First-principles data

SnGeSi4 (I-4m2, No. 119), 1/1 SL by DFT-PBE -> bulk modulus 72 GPa
BaSrCd4As4 (P-3m1), 1 + 1 superlattice by MACE-MPA-0 (machine-learned potential) -> bulk modulus 49 GPa
ordered Mg0.5Zn0.5SiO3 (P2/m, No. 10), 2/2 SL by SevenNet-l3i5 (machine-learned potential) -> bulk modulus 157 GPa
SrPtAl (P-6m2) by PET-OMat-S (machine-learned potential) -> bulk modulus 54 GPa